DFT results

| Formula | Symmetry | System | Method | Result |
|---|---|---|---|---|
| NbTi2MoN4 | P4/mmm | at 8 GPa | DFT-r2SCAN | DOS within ~0.2 eV of E_F 0.503 states/eV per atom |
| PtPb | P63/mmc | - | DFT-r2SCAN | DOS within ~0.2 eV of E_F 0.462 states/eV per atom; average band velocity magnitude at E_F 8.383 10⁵ m/s |
| hexagonal Mg2Y | P63/mmc, no. 194 | - | TPSS | DOS within ~0.2 eV of E_F 0.955 states/eV per atom |
| Ti4C3N | R-3m | - | LAK | DOS within ~0.2 eV of E_F 0.189 states/eV per atom |